Computed values

W2NiCu [P1] by r2SCAN -> magnetic moment per atom 0.02 Bohr magnetons per atom
NiPdF4 [I41/a] by r²SCAN+U -> magnetic moment per atom 0.00 Bohr magnetons per atom
Ti2GaSi [Pmc21] by r2SCAN -> magnetic moment per atom 0.00 Bohr magnetons per atom
KTiCd5 [P4/nmm] by r2SCAN (remark: the magnetic order is undecided) -> magnetic moment per atom 0.18 Bohr magnetons per atom
InAlO [P1] by r2SCAN -> magnetic moment per atom 0.00 Bohr magnetons per atom
Cu2Ni2Fe5O12 [C2/m] by r2SCAN -> magnetic moment per atom 0.00 Bohr magnetons per atom
ScAg3Sb2 [P-3m1] by r²SCAN+rVV10 -> magnetic moment per atom 0.00 Bohr magnetons per atom
Ti3NbAs5 [R3m] by r²SCAN+rVV10 -> magnetic moment per atom 0.00 Bohr magnetons per atom